HCOOH* → CHOH* + O* on Ru(10-15) with 1.2 2,3-dimethylbutadiene molecules per nm² preadsorbed, 1.69 nm² cell, dmbd: 2,3-dimethylbutadiene
functional: rev-vdW-DF2
O-C distance in the transition state (breaking bond): 1.90 Å
magnitude of the transition state's imaginary frequency (rigid slab): 333 cm-1
net Bader charge on the adsorbate in the transition state: -0.70 e
zero-point correction to the forward barrier: -0.07 eV